| Formula | Symmetry | Case | measured | Functional | Remark | Calculated E_gap [eV] |
|---|---|---|---|---|---|---|
| ordered Hf0.5Zr0.5SiO4 | #119 | - | - | DFT-PBE | - | 4.82 |
| HfSn3S7Se | P3m1 | at 6 GPa | - | DFT (LDA) | - | 0.20 |
| ordered Rb0.4K0.6Cl | #12 | - | - | PBE0@PBE | - | 7.24 |
| GeSiO4 | Cmmm | on the lattice of SnSiO4 | - | GW (G0W0@PBEsol) | - | 2.95 |
| ordered CdSe0.5Te0.5 | #160 | -1.5% biaxial strain in the (0001) plane | - | r2SCAN+D4 | - | 0.61 |
| MgZnSe2 | R3m | at 0.5 GPa | - | DFT-PBEsol | - | 1.59 |
| paraelectric LiNbO3 | - | - | LiNbO3 (R3c): optical gap = 3.8 eV (optical absorption) | PBE0@PBE | - | 5.12 |
| bixbyite Y2O3 | - | - | band gap = 5.6 eV (approximate value) | HSE06@PBE | - | 5.78 |
| Mg3Zn2O5 | R-3m | - | - | B3LYP+D3(BJ)-ATM | - | 4.39 |
| Y2AuCuSb4 | #115 | +3% biaxial strain in the (001) plane, other dimensions held | - | DFT-PBEsol | - | 0.00 |
| PdNiIn3 | #156 | +1.5% uniaxial strain along [11-20] | - | DFT-PBE | - | 0.00 |
| KCaCO3F | #187 | -3.6% biaxial strain in the (0001) plane, other dimensions held | - | HSE06@PBE | - | 6.36 |
| 2H-SiC | #186 | +0.5% biaxial strain in the (0001) plane | unstrained SiC (2H, P63mc): band gap = 3.3 eV (298 K, indirect, approximate) | DFT-PBE | - | 2.36 |
| Sn3ZnO4 | #65 | - | - | DFT-PBEsol | - | 0.00 |
| InGa2SbAs2 | #156 | - | - | mBJ | doubtful: so small a gap may close between the k-points | 0.02 |
| V2Ir3Cu3 | #115 | - | - | DFT-PBEsol | - | 0.00 |